Relaxed structures from a DFT study of interstitial H near the interface of HfO2 on In-terminated InAs(001)

They can include metastable forms and reference structures, such as a clean host or a free molecule. Learned potentials proposed many of the starting structures, and made any amorphous part.

A periodic cell (As40H3Hf42In48O95, charge -1), relaxed in r2SCAN:
228
Lattice="12.2171 0 0 0 12.2171 0 -0.5656 0.4822 28.2393" pbc="T T T"
O 0.844 0.734 0.042
In 12.019 2.755 0.235
In 5.894 3.261 0.204
In 8.619 6.888 0.405
In 9.296 11.897 0.436
In 2.861 0.129 0.697
In 2.758 6.521 0.763
As 10.665 7.977 1.599
As 1.196 4.634 1.706
As 7.365 4.908 1.701
As 10.355 1.62 1.847
As 7.357 10.793 1.776
As 4.56 1.682 1.92
As 4.525 8.036 1.864
As 1.309 10.708 2.011
In 2.892 3.254 3.24
In 11.905 6.246 3.197
In 9.028 9.302 3.242
In 8.847 3.309 3.263
In 5.974 0.118 3.425
In 12.002 0.146 3.355
In 5.899 6.349 3.364
In 2.892 9.297 3.498
As 1.348 1.732 4.797
As 4.337 4.801 4.834
As 10.432 4.761 4.808
As 1.263 7.703 4.827
As 7.489 7.844 4.845
As 7.438 1.745 4.882
As 10.44 10.863 4.863
As 4.416 10.872 4.962
In 12.032 3.263 6.313
In 12.006 9.313 6.338
In 2.836 0.218 6.379
In 8.957 0.195 6.4
In 5.863 3.267 6.368
In 2.801 6.27 6.405
In 8.944 6.285 6.382
In 5.97 9.342 6.423
As 10.515 1.746 7.852
As 4.323 1.766 7.916
As 1.268 4.782 7.946
As 7.375 4.803 7.903
As 4.379 7.809 7.874
As 10.487 7.801 7.895
As 1.342 10.84 7.86
As 7.463 10.882 7.964
In 12.021 0.174 9.34
In 8.982 3.29 9.349
In 5.853 0.207 9.4
In 2.886 9.334 9.422
In 2.814 3.288 9.481
In 5.847 6.317 9.47
In 11.999 6.35 9.503
In 8.983 9.29 9.472
As 7.425 1.775 10.812
As 1.246 1.72 10.916
As 10.607 10.812 10.888
As 10.392 4.842 10.965
As 4.272 4.876 11.036
As 7.375 7.823 11.012
As 1.346 7.886 11.015
As 4.404 10.851 10.954
In 8.878 12.272 12.177
In 11.89 3.242 12.416
In 5.995 3.385 12.351
In 2.825 12.411 12.369
In 8.928 6.381 12.599
In 5.941 9.397 12.607
In -0.035 9.499 12.627
In 2.732 6.371 12.685
As 4.495 1.724 13.672
As 10.198 1.675 13.713
As 10.708 7.773 13.973
As 7.729 10.794 13.961
As 1.167 4.641 14.088
As 7.389 4.737 14.158
As 4.291 7.969 14.182
As 1.509 11.102 14.209
In 5.989 12.359 15.098
In 3.043 3.179 15.242
In 11.803 0.438 15.304
In 8.52 2.669 15.515
In 5.604 6.11 15.512
In 11.39 5.574 15.565
In 9.553 9.299 15.745
In 3.219 9.737 15.938
O 10.087 3.989 16.13
O 3.905 4.92 16.054
O 11.098 10.809 16.058
O 5.135 10.828 16.222
O 6.688 1.703 16.435
H 10.189 6.58 16.446
O 2.764 1.719 16.635
O -0.111 1.956 16.802
H 8.221 9.287 16.846
O 9.444 1.613 17.196
O 1.567 9.271 17.31
O 5.563 6.366 17.661
O 8.31 6.466 17.729
O 10.849 8.452 17.683
Hf 10.737 3.168 17.847
O 11.829 5.191 17.76
O 4.121 9.06 17.81
Hf -0.26 10.15 17.763
Hf 1.484 1.684 18.054
Hf 3.837 5.303 18.059
Hf 5.678 10.365 18.176
Hf 5.839 1.826 18.268
O 4.713 3.384 18.31
O 0.817 11.946 18.343
Hf 10.196 6.647 18.38
O 7.533 11.369 18.521
O 4.912 12.294 18.494
O 2.285 3.906 18.566
O 2.275 6.543 18.703
O 10.13 10.925 18.652
Hf 9.067 0.479 18.818
O 6.892 8.879 19
O 9.718 4.556 19.141
Hf 6.999 6.792 19.067
Hf 2.575 8.677 19.077
O 7.551 2.028 19.263
O 0.135 3.007 19.252
Hf 0.751 5.132 19.461
O 2.64 1.313 19.706
O 10.026 2.093 19.667
O 0.489 9.603 19.69
Hf 8.65 9.92 19.704
O 2.905 10.59 19.768
O 11.74 6.841 19.92
O 8.995 7.759 19.855
O 4.368 5.153 20.038
O 7.199 5.034 20.119
Hf 3.507 3.239 20.228
O 4.329 7.915 20.186
O 5.336 10.46 20.241
Hf 8.467 3.491 20.327
O 5.079 1.906 20.426
Hf 1.224 11.471 20.445
Hf 4.24 12.137 20.457
O 11.724 12.493 20.601
O 8.965 11.815 20.792
O 2.165 4.87 21.013
Hf 11.534 2.345 21.123
O 1.82 7.822 21.124
Hf -0.088 8.351 21.215
O 10.224 9.508 21.233
O -0.291 4.535 21.391
Hf 3.453 6.506 21.42
O 6.854 7.282 21.468
Hf 5.608 8.906 21.49
O 7.667 9.732 21.686
O 2.656 12.159 21.845
O 1.204 2.504 21.876
O 5.808 12.342 21.895
O 9.725 3.218 22.003
O 8.867 5.826 22.047
Hf 8.87 7.926 21.985
O 6.977 3.268 22.068
Hf 10.562 11.483 22.091
O 0.397 10.441 22.185
O 3.73 2.896 22.278
Hf 6.891 5.284 22.34
O 4.984 5.591 22.525
Hf 5.512 1.954 22.599
O 10.85 7.412 22.638
O 11.173 1.136 22.73
Hf 10.558 5.082 22.81
O 4.222 8.056 22.775
Hf 1.418 4.453 22.895
Hf 7.169 11.394 23.116
Hf 2.328 1.446 23.232
O 5.586 10.107 23.224
O 2.724 5.878 23.334
O 9.039 12.236 23.459
O 0.083 5.628 23.837
Hf 9.83 1.94 23.985
O 8.602 8.045 23.962
O 4.091 1.049 24.114
O 6.703 1.046 24.08
O 11.101 3.501 24.135
O 10.835 10.59 24.053
O 1.907 3.157 24.337
O 1.023 0.42 24.361
O 6.85 5.344 24.361
Hf 4.521 6.138 24.437
Hf 0.725 10.58 24.358
Hf 4.266 9.254 24.548
O 9.826 5.729 24.68
O 0.385 8.58 24.698
O 2.742 10.572 24.708
Hf 10.589 7.828 24.791
O 8.381 3.025 24.887
O 7.745 10.519 24.941
O 5.758 7.812 25.059
O 3.191 7.654 25.263
O 4.137 4.539 25.444
O 10.629 0.948 25.537
Hf 9.592 11.196 25.635
Hf 11.585 4.811 25.716
Hf 7.479 8.575 25.704
Hf 6.994 1.817 25.935
Hf 8.249 4.87 25.882
O 9.696 9.124 26.037
O 5.048 10.438 26.047
Hf 3.915 12.244 25.997
Hf 1.35 7.374 26.101
O 1.372 5.343 26.191
O 11.523 6.823 26.247
Hf 0.327 0.991 26.294
Hf 2.528 3.667 26.306
O 0.226 11.103 26.322
O 2.423 1.43 26.536
O 8.205 0.483 26.633
O 0.273 3.125 26.568
O 8.096 6.753 26.613
O 5.276 1.257 26.698
O 6.904 3.636 26.965
O 10.032 4.333 26.968
H 2.904 6.722 27.413
O 6.927 8.905 27.649
O 1.014 8.452 27.744
O 10.074 11.177 27.655
O 3.504 11.475 27.858
O 3.365 4.077 28.003
In -0.408 10.02 28.162
In 5.18 10.1 28.209

A periodic cell (As40H3Hf42In48O95, net moment 1 μB), relaxed in r2SCAN:
228
Lattice="12.2171 0 0 0 12.2171 0 -0.5656 0.4822 28.2393" pbc="T T T"
O 0.842 0.722 0.052
In 5.889 3.26 0.218
In 12.021 2.745 0.252
In 8.617 6.875 0.418
In 9.295 11.898 0.446
In 2.857 0.118 0.711
In 2.761 6.515 0.768
As 10.661 7.974 1.602
As 1.199 4.628 1.706
As 7.362 4.902 1.712
As 7.354 10.792 1.777
As 10.353 1.617 1.858
As 4.557 1.677 1.924
As 4.524 8.03 1.872
As 1.305 10.701 2.024
In 2.893 3.253 3.241
In 11.908 6.244 3.187
In 9.026 9.305 3.24
In 8.848 3.309 3.269
In 5.977 0.117 3.422
In 12.003 0.145 3.362
In 5.899 6.348 3.372
In 2.893 9.292 3.503
As 1.351 1.735 4.799
As 4.336 4.799 4.838
As 10.437 4.769 4.801
As 1.262 7.694 4.822
As 7.489 7.851 4.845
As 7.437 1.742 4.88
As 10.438 10.862 4.865
As 4.42 10.873 4.957
In 12.038 3.277 6.3
In 12.009 9.309 6.322
In 2.845 0.22 6.368
In 8.956 0.198 6.394
In 5.866 3.266 6.36
In 2.799 6.27 6.402
In 8.956 6.298 6.366
In 5.967 9.346 6.419
As 10.513 1.764 7.831
As 1.351 10.831 7.838
As 4.329 1.765 7.911
As 7.385 4.816 7.877
As 4.367 7.82 7.869
As 10.486 7.814 7.897
As 1.264 4.791 7.952
As 7.463 10.883 7.964
In 12.027 0.18 9.28
In 8.987 3.313 9.32
In 5.855 0.205 9.393
In 5.855 6.325 9.428
In 2.878 9.34 9.421
In 2.82 3.289 9.463
In 12.001 6.372 9.497
In 8.984 9.303 9.47
As 7.432 1.798 10.78
As 1.258 1.691 10.875
As 10.621 10.846 10.862
As 10.413 4.839 10.962
As 4.301 4.878 10.995
As 7.379 7.812 11.001
As 1.34 7.899 11.039
As 4.404 10.85 10.957
In 8.951 12.372 12.136
In 6.003 3.387 12.323
In 11.922 3.215 12.366
In 2.822 12.412 12.365
In 8.864 6.289 12.571
In 2.793 6.377 12.64
In 5.921 9.363 12.585
In 0.017 9.599 12.604
As 4.484 1.745 13.646
As 10.225 1.724 13.755
As 10.359 8.146 13.813
As 7.625 10.96 13.86
As 1.268 4.589 13.974
As 7.368 4.704 14.172
As 4.295 7.971 14.193
As 1.517 11.139 14.248
H 11.161 7.222 14.786
In 5.893 12.408 15.133
In 3.065 3.17 15.246
In 11.809 0.471 15.357
In 5.587 6.095 15.51
In 8.501 2.651 15.561
In 11.517 5.31 15.617
In 9.261 9.723 15.584
In 3.21 9.727 15.955
O 3.896 4.916 16.075
O 11.031 10.85 16.075
O 5.131 10.818 16.232
O 9.948 4.049 16.276
O 6.684 1.702 16.463
O 2.737 1.698 16.618
O -0.119 2.057 16.792
H 8.238 9.258 16.885
O 9.471 1.557 17.215
O 1.556 9.259 17.306
O 10.932 8.284 17.595
O 5.601 6.324 17.663
O 8.419 6.479 17.68
Hf -0.313 10.052 17.735
O 11.766 5.226 17.791
O 4.115 9.034 17.813
Hf 10.686 3.147 17.929
Hf 1.463 1.67 18.043
Hf 3.841 5.293 18.085
Hf 5.667 10.341 18.189
Hf 5.828 1.812 18.305
O 4.688 3.362 18.317
O 0.77 11.939 18.306
Hf 10.232 6.667 18.503
O 7.524 11.352 18.538
O 4.905 12.274 18.501
O 2.264 3.903 18.571
O 2.265 6.526 18.72
O 10.106 10.829 18.657
Hf 9.07 0.436 18.844
Hf 7.067 6.763 19.017
O 6.895 8.848 18.998
Hf 2.56 8.658 19.087
O 9.726 4.548 19.226
O 7.554 2.002 19.273
O 0.116 3.004 19.27
Hf 0.749 5.112 19.495
O 2.615 1.292 19.692
O 10.004 2.074 19.696
O 0.451 9.583 19.676
Hf 8.616 9.905 19.747
O 2.885 10.577 19.753
O 9.011 7.737 19.871
O 11.741 6.826 19.993
O 7.202 5.03 20.103
O 4.351 5.122 20.057
Hf 3.479 3.214 20.241
O 4.309 7.903 20.194
O 5.324 10.437 20.245
O 5.057 1.885 20.429
Hf 8.443 3.466 20.368
Hf 1.194 11.464 20.404
Hf 4.22 12.112 20.465
O 11.698 12.482 20.599
O 8.964 11.798 20.792
O 2.146 4.866 21.025
O 1.82 7.834 21.134
Hf 11.526 2.333 21.151
Hf -0.08 8.381 21.278
O 10.203 9.493 21.261
O -0.299 4.51 21.414
Hf 3.442 6.496 21.432
O 6.856 7.271 21.477
Hf 5.596 8.881 21.502
O 7.652 9.72 21.707
O 2.624 12.143 21.829
O 1.206 2.491 21.868
O 5.789 12.326 21.904
O 9.713 3.198 22.031
Hf 8.861 7.914 22.028
O 6.96 3.261 22.062
O 8.86 5.814 22.06
Hf 10.554 11.47 22.111
O 0.382 10.42 22.179
O 3.719 2.883 22.283
Hf 6.878 5.282 22.349
O 4.973 5.58 22.53
Hf 5.495 1.937 22.61
O 11.177 1.119 22.747
O 10.843 7.407 22.664
Hf 10.55 5.071 22.829
O 4.216 8.036 22.786
Hf 1.41 4.439 22.915
Hf 2.312 1.423 23.233
O 5.57 10.091 23.232
Hf 7.146 11.385 23.15
O 2.713 5.867 23.341
O 9.025 12.228 23.452
O 0.075 5.616 23.851
Hf 9.822 1.928 23.999
O 8.59 8.034 23.986
O 4.078 1.027 24.106
O 6.689 1.038 24.09
O 11.096 3.487 24.148
O 10.829 10.585 24.066
O 1.894 3.132 24.343
O 6.842 5.335 24.363
Hf 4.514 6.125 24.447
Hf 0.716 10.569 24.384
O 1.014 12.62 24.37
Hf 4.257 9.24 24.563
O 9.819 5.719 24.694
O 0.375 8.564 24.704
O 2.734 10.56 24.719
Hf 10.581 7.814 24.819
O 8.372 3.014 24.893
O 7.736 10.511 24.959
O 5.749 7.799 25.073
O 3.183 7.638 25.268
O 4.13 4.518 25.44
O 10.623 0.933 25.547
Hf 11.578 4.798 25.732
Hf 7.463 8.567 25.73
Hf 9.587 11.187 25.657
Hf 6.985 1.81 25.949
Hf 8.244 4.859 25.896
Hf 3.903 12.229 26.006
Hf 1.345 7.358 26.111
O 9.688 9.117 26.055
O 5.041 10.422 26.057
O 1.368 5.328 26.195
Hf 0.322 0.984 26.307
Hf 2.525 3.652 26.312
O 11.518 6.808 26.267
O 0.221 11.09 26.334
O 2.416 1.419 26.538
O 8.199 0.475 26.641
O 0.265 3.112 26.58
O 8.089 6.744 26.623
O 5.265 1.244 26.695
O 6.897 3.627 26.976
O 10.02 4.321 26.977
H 2.899 6.708 27.417
O 6.918 8.893 27.669
O 10.073 11.172 27.669
O 1.012 8.443 27.75
O 3.496 11.466 27.865
O 3.363 4.071 28.005
In -0.411 10.008 28.179
In 5.172 10.094 28.222

A periodic cell (As40H3Hf42In48O95, net moment 1 μB), relaxed in r2SCAN:
228
Lattice="12.2171 0 0 0 12.2171 0 -0.5656 0.4822 28.2393" pbc="T T T"
O 0.922 0.724 0.045
In 5.917 3.249 0.235
In 12.086 2.747 0.27
In 8.623 6.885 0.409
In 9.298 11.907 0.444
In 2.873 0.068 0.78
In 2.775 6.524 0.77
As 10.672 7.958 1.604
As 1.226 4.631 1.715
As 7.381 4.902 1.705
As 10.381 1.616 1.838
As 7.362 10.789 1.77
As 4.57 1.666 1.931
As 4.541 8.033 1.864
As 1.294 10.66 2.041
In 11.91 6.223 3.207
In 9.027 9.288 3.241
In 2.9 3.234 3.26
In 8.864 3.293 3.264
In 5.983 0.1 3.439
In 11.997 0.126 3.369
In 5.905 6.334 3.369
In 2.9 9.261 3.52
As 1.351 1.705 4.797
As 10.442 4.733 4.814
As 4.346 4.785 4.837
As 1.269 7.668 4.835
As 7.49 7.829 4.843
As 7.455 1.725 4.878
As 10.436 10.84 4.865
As 4.42 10.848 4.964
In 12.029 3.218 6.325
In 12.001 9.28 6.332
In 2.832 0.185 6.38
In 8.953 0.165 6.408
In 5.867 3.236 6.358
In 2.8 6.232 6.419
In 8.949 6.268 6.372
In 5.961 9.31 6.433
As 4.326 1.733 7.902
As 10.521 1.688 7.873
As 1.257 4.745 7.949
As 7.38 4.777 7.881
As 4.367 7.778 7.89
As 10.476 7.784 7.895
As 1.333 10.802 7.855
As 7.459 10.848 7.966
In 8.976 3.261 9.323
In 5.84 0.165 9.385
In 2.848 9.292 9.431
In 12.009 12.307 9.371
In 2.805 3.238 9.461
In 5.854 6.275 9.455
In 11.98 6.318 9.487
In 8.978 9.27 9.482
As 7.422 1.741 10.782
As 1.242 1.667 10.908
As 4.383 10.811 10.945
As 4.273 4.826 11.005
As 10.379 4.806 10.955
As 1.298 7.845 11.038
As 7.391 7.768 11.016
As 10.621 10.716 10.967
In 8.947 12.316 12.138
In 5.973 3.324 12.314
In 11.889 3.208 12.377
In 2.789 12.344 12.369
In 2.737 6.326 12.631
In 8.888 6.276 12.611
In 5.903 9.32 12.556
In -0.055 9.365 12.765
As 4.466 1.677 13.647
As 10.187 1.711 13.75
As 7.648 10.854 13.841
As 1.162 4.619 14.036
As 7.299 4.697 14.164
As 10.52 7.687 14.181
As 4.242 7.959 14.165
As 1.483 11.068 14.255
In 5.956 12.366 15.113
In 3.017 3.154 15.178
In 11.8 0.442 15.297
In 8.465 2.699 15.512
In 5.501 6.094 15.478
In 11.437 5.572 15.55
In 9.269 9.554 15.555
In 3.229 9.748 15.907
O 10.985 10.81 16.014
O 3.856 4.874 16.062
O 9.912 4.229 16.228
O 5.174 10.794 16.237
O 6.656 1.648 16.485
O 2.641 1.694 16.554
O -0.21 2.057 16.775
H 8.201 9.363 16.901
H 8.183 5.804 17.12
O 9.382 1.704 17.224
O 1.48 9.238 17.264
O 11.746 5.383 17.732
O 5.578 6.253 17.686
O 8.281 6.55 17.725
O 10.844 8.334 17.66
Hf 11.839 10.118 17.703
Hf 10.649 3.236 17.847
O 4.095 9.032 17.825
Hf 1.4 1.701 17.984
Hf 3.839 5.187 18.071
Hf 5.668 10.345 18.176
O 0.724 11.941 18.228
Hf 5.811 1.771 18.306
O 4.623 3.264 18.263
O 4.872 12.239 18.52
O 2.218 3.868 18.568
Hf 10.224 6.732 18.623
O 10.083 10.928 18.612
O 7.488 11.425 18.589
O 2.321 6.521 18.686
Hf 9.035 0.522 18.842
Hf 2.454 8.682 18.949
O 6.952 8.903 18.966
O 0.054 3.096 19.206
O 9.685 4.628 19.176
Hf 6.737 6.859 19.237
O 7.512 2.058 19.321
Hf 0.744 5.147 19.442
O 2.519 1.189 19.639
O 0.426 9.632 19.64
O 9.994 2.151 19.681
Hf 8.642 9.964 19.728
O 2.872 10.543 19.731
O 8.972 7.775 19.877
O 11.759 6.875 20.006
O 4.326 4.973 20.061
O 7.185 5.103 20.14
O 4.804 7.598 20.151
Hf 3.352 3.149 20.297
O 5.288 10.364 20.259
Hf 1.226 11.545 20.314
Hf 8.436 3.527 20.37
O 4.957 1.857 20.451
Hf 4.222 12.062 20.478
O 11.714 12.532 20.56
O 9.005 11.855 20.774
O 2.118 4.971 20.981
O 1.935 7.916 20.989
Hf 11.537 2.381 21.102
O 10.26 9.535 21.212
Hf 0.012 8.476 21.285
O -0.283 4.523 21.395
Hf 3.515 6.502 21.36
O 6.963 7.32 21.573
Hf 5.681 8.912 21.568
O 1.319 2.544 21.719
O 7.709 9.78 21.712
O 2.636 12.168 21.814
O 5.831 12.328 21.874
O 9.729 3.235 22.017
O 8.924 5.844 22.039
Hf 8.944 7.966 22.024
O 6.962 3.298 22.06
O 0.426 10.449 22.15
Hf 10.595 11.52 22.084
O 3.736 2.974 22.322
Hf 6.954 5.313 22.422
O 5.057 5.69 22.506
Hf 5.494 1.951 22.583
O 11.243 1.178 22.718
O 10.915 7.467 22.653
O 4.172 8.156 22.698
Hf 10.594 5.096 22.827
Hf 1.454 4.489 22.878
Hf 2.315 1.454 23.214
Hf 7.192 11.436 23.158
O 2.783 5.895 23.273
O 5.636 10.126 23.282
O 9.072 12.283 23.418
O 0.126 5.648 23.831
Hf 9.867 1.957 23.988
O 8.644 8.059 23.98
O 10.859 10.618 24.031
O 4.085 1.039 24.05
O 6.709 1.075 24.066
O 11.133 3.52 24.135
O 1.032 0.418 24.346
O 1.859 3.155 24.299
O 6.855 5.34 24.408
Hf 4.546 6.128 24.437
Hf 0.738 10.592 24.375
Hf 4.273 9.26 24.546
O 9.861 5.742 24.686
O 0.422 8.583 24.69
O 2.758 10.584 24.715
Hf 10.626 7.834 24.816
O 8.416 3.041 24.881
O 5.788 7.82 25.008
O 7.799 10.543 24.956
O 3.226 7.634 25.244
O 4.153 4.499 25.378
O 10.666 0.961 25.533
Hf 11.622 4.811 25.724
Hf 7.493 8.592 25.708
Hf 9.645 11.215 25.664
Hf 7.022 1.835 25.933
Hf 8.3 4.868 25.931
O 9.747 9.141 26.048
Hf 3.923 12.245 25.989
Hf 1.383 7.37 26.106
O 5.056 10.426 26.052
O 1.412 5.336 26.167
Hf 0.368 1 26.303
Hf 2.56 3.649 26.282
O 11.566 6.821 26.258
O 0.214 11.103 26.312
O 2.446 1.448 26.451
O 8.238 0.501 26.624
O 0.293 3.123 26.578
O 8.126 6.77 26.602
O 5.294 1.26 26.655
O 6.944 3.633 26.982
O 10.062 4.348 26.973
H 2.913 6.717 27.412
O 6.932 8.898 27.64
O 1.042 8.458 27.737
O 10.095 11.191 27.674
O 3.502 11.494 27.839
O 3.407 4.068 27.961
In -0.409 9.996 28.178
In 5.184 10.099 28.213

A periodic cell (As40H3Hf42In48O95, charge -1), relaxed in r2SCAN:
228
Lattice="12.2171 0 0 0 12.2171 0 -0.5656 0.4822 28.2393" pbc="T T T"
O 0.858 0.741 0.025
In 12.023 2.762 0.223
In 5.903 3.255 0.194
In 8.621 6.887 0.4
In 9.294 11.909 0.429
In 2.861 0.128 0.691
In 2.757 6.528 0.756
As 10.669 7.97 1.598
As 1.202 4.631 1.699
As 7.371 4.9 1.696
As 10.364 1.622 1.843
As 7.359 10.793 1.771
As 4.562 1.678 1.915
As 4.531 8.035 1.857
As 1.312 10.702 2.004
In 2.889 3.243 3.24
In 11.905 6.23 3.197
In 9.025 9.292 3.238
In 8.849 3.301 3.266
In 5.969 0.107 3.424
In 12.002 0.133 3.352
In 5.898 6.336 3.358
In 2.892 9.286 3.494
As 1.351 1.711 4.799
As 10.439 4.741 4.817
As 4.34 4.784 4.833
As 1.268 7.683 4.824
As 7.489 7.827 4.843
As 7.444 1.723 4.881
As 10.443 10.845 4.861
As 4.419 10.852 4.965
In 12.023 3.218 6.327
In 12.003 9.284 6.334
In 2.834 0.192 6.385
In 8.959 0.171 6.405
In 5.859 3.237 6.364
In 2.802 6.246 6.407
In 8.951 6.275 6.384
In 5.964 9.312 6.431
As 4.324 1.735 7.921
As 10.527 1.683 7.883
As 1.259 4.756 7.941
As 7.388 4.767 7.885
As 4.374 7.779 7.89
As 10.482 7.794 7.912
As 1.343 10.798 7.861
As 7.469 10.847 7.968
In 8.981 3.253 9.346
In 5.854 0.164 9.402
In 2.868 9.296 9.444
In 12.022 12.301 9.384
In 2.791 3.248 9.473
In 5.868 6.273 9.453
In 11.987 6.315 9.502
In 8.996 9.295 9.509
As 7.453 1.706 10.802
As 1.238 1.669 10.917
As 4.283 4.827 10.997
As 10.414 4.784 10.964
As 1.318 7.841 11.042
As 7.405 7.768 11.004
As 10.631 10.743 11.005
As 4.401 10.81 10.96
In 5.978 3.296 12.293
In 9.002 12.358 12.267
In 11.832 3.115 12.442
In 2.797 12.353 12.377
In 2.761 6.32 12.644
In 8.929 6.29 12.588
In 5.941 9.323 12.576
In -0.022 9.376 12.771
As 4.498 1.653 13.648
As 10.032 1.864 13.9
As 7.735 10.755 13.881
As 1.225 4.557 13.996
As 7.312 4.732 14.066
As 10.584 7.66 14.165
As 4.252 7.967 14.16
As 1.465 11.1 14.254
In 5.997 12.273 15.056
In 3.095 3.153 15.217
In 11.694 0.47 15.277
In 11.546 5.548 15.517
In 5.578 6.113 15.459
In 9.398 9.429 15.707
In 3.215 9.732 15.944
In 8.185 3.061 15.95
O 3.918 4.902 16.047
O 11.044 10.804 16.038
O 10.1 4.175 16.159
O 5.132 10.78 16.213
O 6.605 1.499 16.43
O 2.724 1.7 16.59
O -0.138 2.011 16.774
H 8.189 9.3 16.928
O 9.433 1.676 17.206
O 1.567 9.257 17.302
H 7.391 3.733 17.463
O 5.613 6.351 17.624
O 8.448 6.555 17.64
O 10.902 8.354 17.57
O 11.825 5.403 17.689
Hf -0.273 10.12 17.726
Hf 10.72 3.205 17.814
O 4.132 9.057 17.813
Hf 1.458 1.687 18.004
Hf 3.872 5.293 18.057
Hf 5.694 10.377 18.167
Hf 5.895 1.872 18.262
O 4.654 3.354 18.306
O 0.79 11.944 18.279
O 2.268 3.934 18.536
Hf 10.249 6.712 18.497
O 7.563 11.351 18.519
O 4.963 12.321 18.492
O 10.142 10.881 18.637
O 2.306 6.55 18.695
Hf 9.086 0.49 18.808
Hf 7.08 6.797 18.969
O 6.899 8.868 19.008
Hf 2.585 8.683 19.072
O 0.117 3.085 19.199
O 9.786 4.602 19.168
O 7.563 1.914 19.375
Hf 0.768 5.165 19.427
O 10.04 2.123 19.648
O 2.599 1.292 19.665
O 0.474 9.622 19.669
Hf 8.648 9.946 19.716
O 2.911 10.609 19.732
O 9.031 7.775 19.861
O 4.366 5.128 20.037
O 11.764 6.874 19.978
O 7.246 5.081 20.085
Hf 3.46 3.229 20.217
O 4.342 7.921 20.18
O 5.343 10.467 20.23
Hf 8.472 3.492 20.294
O 5.041 1.924 20.429
Hf 1.235 11.511 20.385
Hf 4.254 12.148 20.431
O 11.736 12.528 20.569
O 9.004 11.831 20.766
O 2.146 4.92 20.982
Hf 11.541 2.387 21.093
O 1.85 7.869 21.116
O 10.235 9.532 21.246
Hf -0.049 8.421 21.261
O -0.282 4.543 21.388
Hf 3.468 6.517 21.401
O 6.884 7.31 21.477
Hf 5.623 8.91 21.477
O 7.678 9.765 21.688
O 1.242 2.53 21.808
O 2.66 12.18 21.815
O 5.816 12.364 21.878
O 9.72 3.249 21.977
O 6.98 3.295 22.022
Hf 8.883 7.961 22.008
O 8.886 5.868 22.052
Hf 10.583 11.515 22.075
O 0.415 10.466 22.164
O 3.727 2.941 22.277
Hf 6.911 5.313 22.311
O 5.005 5.616 22.503
Hf 5.51 1.984 22.57
O 11.191 1.179 22.702
O 10.868 7.448 22.652
Hf 10.571 5.108 22.798
O 4.239 8.067 22.77
Hf 1.43 4.473 22.873
Hf 7.167 11.421 23.114
Hf 2.329 1.461 23.201
O 5.595 10.124 23.214
O 2.74 5.891 23.311
O 9.048 12.262 23.425
O 0.099 5.643 23.826
Hf 9.834 1.961 23.961
O 8.614 8.071 23.974
O 10.852 10.624 24.04
O 4.089 1.065 24.086
O 6.706 1.076 24.061
O 11.098 3.524 24.119
O 1.03 0.434 24.34
O 1.885 3.164 24.314
O 6.862 5.364 24.337
Hf 4.543 6.155 24.415
Hf 0.737 10.601 24.354
Hf 4.279 9.269 24.537
O 9.84 5.752 24.674
O 0.398 8.596 24.687
O 2.756 10.59 24.701
Hf 10.602 7.843 24.797
O 8.389 3.046 24.869
O 7.761 10.546 24.938
O 5.773 7.831 25.054
O 3.206 7.664 25.25
O 4.146 4.549 25.41
O 10.638 0.97 25.514
Hf 9.61 11.221 25.628
Hf 11.596 4.824 25.703
Hf 7.485 8.603 25.708
Hf 7.003 1.839 25.918
Hf 8.259 4.891 25.865
O 9.718 9.151 26.037
O 5.063 10.453 26.037
Hf 3.922 12.262 25.977
Hf 1.366 7.384 26.088
O 1.387 5.353 26.174
O 11.541 6.834 26.244
Hf 0.338 1.014 26.275
Hf 2.544 3.678 26.278
O 0.23 11.122 26.309
O 2.431 1.446 26.507
O 8.215 0.508 26.624
O 0.278 3.138 26.557
O 8.106 6.773 26.603
O 5.282 1.278 26.677
O 6.911 3.656 26.949
O 10.04 4.347 26.955
H 2.906 6.726 27.407
O 10.084 11.199 27.65
O 1.024 8.464 27.732
O 6.933 8.916 27.652
O 3.507 11.49 27.837
O 3.38 4.075 27.978
In -0.407 10.027 28.148
In 5.18 10.113 28.199
